DFT results

r2SCAN molecular dynamics run on monoclinic-phase HfO₂ (-111), bare, then loaded with HCl at 3.1 per square nanometre, recoil ejection of HfCl from the surface, single trajectory, 25.35 eV kick to the whole HfCl group along the outward normal (5 Hf-O surface bonds, Hf 2.47 Å below the topmost atom), 1.31 nm² cell at 0 K, fragment taken as the kicked atoms with the ligands they carried, less any lost on the way finished: total on-site magnetic moment of the departing fragment's atoms at 277.3 fs = 0.02 μB, total on-site magnetic moment of the departing fragment's atoms at 317.8 fs = 0.01 μB